First-principles data

Task: estimate the GGA-PBEsol result for TiSiGe [Amm2, #38].
Answer: calculated band gap 0.0 eV

Q: What does rVV10 give for C6H10N4O [P-1, #2]?
A: The calculated band gap is 3.7 eV.

Q: What does HSE06+BSE give for NaZrPO5 [C2/c, #15] (+3.6% biaxial (001) strain at constant perpendicular cell length)?
A: The lowest direct exciton binding energy is 1.442 eV, the optical gap (lowest bright exciton) is 4.743 eV, the strong optical absorption onset E_onset at 10 μm⁻¹ is 4.618 eV, the reflectance (589 nm) is 9.638 % and the real refractive index (589 nm) is 1.901.

Q: What does SevenNet-l3i5 (machine-learned potential) give for PbBi2Ta2O9 [I4/mmm, #139] (remark: without LO-TO splitting)?
A: The highest phonon wavenumber at q = 0 (without LO–TO splitting) is 749 1/cm.